Computed values

## V4Cr3Mo2 [Cm]
SevenNet-l3i5 (machine-learned potential) results
volume per atom: 13 Å³/atom

## OsRuFe2P4 [Pm]
DFT (r2SCAN) results
volume per atom: 12 Å³/atom

## Ru2Co3Ni2 [R3m]
DFT (PBEsol) results
volume per atom: 11 Å³/atom

## Al4PN3 [Pm-3m]
DFT (PBEsol) results
volume per atom: 10 Å³/atom